TaZrSeTe3 [P3m1, no. 156] by r2SCAN+D3(BJ) → a-axis lattice constant 3.787 Å, c-axis lattice parameter 13.30 Å, mass density 7.377 g cm⁻³, mean nearest-neighbour distance 2.775 Å, average distance between Se and its 3 nearest neighbours 2.670 Å
cubic AlLaO3 by HSE → computed energy band gap 4.91 eV; vs experimental value: AlLaO3 (perovskite): band gap = 5.6 eV (d-state bandgap)